Simulation summary

diffusion of subsurface O toward the Ti(0001) surface, 1.9 O atoms/nm², from the most stable subsurface site within 2.15 Å of the surface to the most stable surface site / BEEF-vdW on rescaled rev-vdW-DF2 geometries (remark: the same calculation in rev-vdW-DF2 missed its lab check; magnetic, but relaxed without spin) / overall barrier height excluding zero-point energy: 0.76 eV
amorphous 4:1:1 indium-gallium-zinc oxide, O atom (bonded to 1 In, 1 Ga and 2 Zn; 3.35 Å from the defect) at interstitial H (charge -1; as H on metal; nearest metals Zn at 1.8 Å, In at 1.8 Å, Zn at 3.2 Å, Ga at 3.4 Å and Ga at 3.7 Å) / HSE06 on r²SCAN geometries (remark: such values missed their lab check; a learned potential made the glass; usually not the lowest form at this charge; includes a lasting rearrangement of the glass) / oxygen-17 quadrupolar coupling C_Q: -3.84 MHz